At the DFT-PBEsol level, Al3CuTi2 in P3m1 shows a compression modulus of 106 GPa.

At the MS-B86bl level, L10 IrTi shows a density of electronic states g(E) within roughly 0.2 eV on either side of the Fermi level of 0.853 states/eV per atom and a ⟨vF⟩ of 4.483 10⁵ m/s.